According to HSE06 with spin–orbit coupling, conduction-band electrons in triclinic RuP₄ has a Seebeck coefficient at 900 K and a carrier concentration of 1e+18 cm⁻³ of -727 uV/K, a Seebeck coefficient at 900 K and a carrier concentration of 1e+19 cm⁻³ of -529 uV/K, a Seebeck coefficient at 900 K and a carrier concentration of 1e+20 cm⁻³ of -335 uV/K and a Seebeck coefficient at 900 K and a carrier concentration of 1e+21 cm⁻³ of -159 uV/K.

At the r2SCAN level, monoclinic MnGa₂AlS₆ [C2/c] (at 600 K) shows a lattice thermal conductivity κL of 2.3 W m⁻¹ K⁻¹, a κ_lat without phonon-isotope scattering of 2.3 W m⁻¹ K⁻¹, a phonon thermal conductivity for a grain size of 100 nm of 1.6 W m⁻¹ K⁻¹, a lattice thermal diffusivity of 1.1 mm²/s, an isochoric heat capacity per unit volume of 2.10 MJ/(m³ K) and a heat-capacity-weighted mean anharmonic linewidth relative to frequency (%) of 6.8.

At the r²SCAN with spin–orbit coupling level, orthorhombic Au₂O(SeO₃)₂ [Pba2] (remark: The undoped crystal's own electrons and holes change the coefficient by 10 μV/K or more up to 10¹⁸ per cm³ at 900 K, and the second set's often at heavier doping and lower temperature too. Those values hang on the gap, and on giving electrons and holes the same relaxation time. r2SCAN usually makes a gap too narrow. HSE06 gives these bands a gap of 3.03 eV; The holes are so heavy that they may hop rather than move in bands, which the calculation assumes) shows an a-axis electrical conductivity per relaxation time σ/τ of the undoped material at 900 K of 0.00028 ×10¹⁸ per Ω m s, an undoped electrical conductivity over relaxation time along the b axis at 900 K of 0.00057 ×10¹⁸ per Ω m s and a conductivity-to-relaxation-time ratio (undoped, c direction, 900 K) of 0.00015 ×10¹⁸ per Ω m s.

At the r2SCAN level, rhombohedral CaGe(BO₃)₂ [R3̄] shows an rms displacement of Ca along c at 298 K of 0.073 Å, a root-mean-square displacement of calcium perpendicular to the c axis at 298 K of 0.082 Å, an rms displacement of Ge along c at 298 K of 0.066 Å, a root-mean-square displacement of germanium perpendicular to the c axis at 298 K of 0.054 Å, an rms displacement of B along c at 298 K of 0.076 Å and a root-mean-square displacement of boron perpendicular to the c axis at 298 K of 0.062 Å.

According to r²SCAN+rVV10, tetragonal La₂Bi [I4/mmm] has an rms displacement of La along c at 298 K of 0.097 Å, a root-mean-square displacement of lanthanum perpendicular to the c axis at 298 K of 0.106 Å, an rms displacement of Bi along c at 298 K of 0.094 Å and a root-mean-square displacement of bismuth perpendicular to the c axis at 298 K of 0.096 Å.

According to r²SCAN+rVV10, trigonal Mo₂Te₃Se [P3m1] (at 300 K) has a frequency at 50% cumulative lattice thermal conductivity of 54 cm-1 and a frequency at 90% cumulative lattice thermal conductivity of 99 cm-1.

According to r2SCAN, monoclinic Ag₂Ga₂TeS₃ [C2] (at 300 K) has a median mean free path of heat carriers of 6.4 nm, a κ-weighted median phonon speed of 1.5 km s⁻¹ and a median lifetime of the phonons responsible for heat conduction of 4.6 ps.

According to r²SCAN with spin–orbit coupling, p-type carriers in tetragonal Cu₂InAlTe₄ [I4̄] (remark: The undoped crystal's own electrons and holes change the coefficient by 10 μV/K or more up to 10¹⁸ per cm³ at 900 K, and the second set's often at heavier doping and lower temperature too. Those values hang on the gap, and on giving electrons and holes the same relaxation time. r2SCAN usually makes a gap too narrow. HSE06 gives these bands a gap of 1.34 eV) has a largest ratio of power factor to scattering time at 600 K with a thermopower of at least 100 μV/K in magnitude of 19 ×10¹⁰ W/(m K² s).